DFT results

crystal; system; theory; remark; ¹³C hyperfine A-tensor eigenvalue closest to zero [MHz]; ¹³C hyperfine tensor eigenvalue with the second-largest absolute value [MHz]; largest-magnitude principal component of the carbon-13 HFC tensor [MHz]; core contribution to A_iso(¹³C) [MHz]
4H-silicon carbide; B-on-C substitution, 4H polytype, charge +1, spin 1, on the quasi-cubic site of C, about Cs symmetry, nucleus: C with 4 Si at 1.89 to 1.90 Å, 3.08 Å from the atom with the most spin, mean of 2 alike; HSE06; the ground state is unsure; 0.34; 2.25; 16.8; -6.76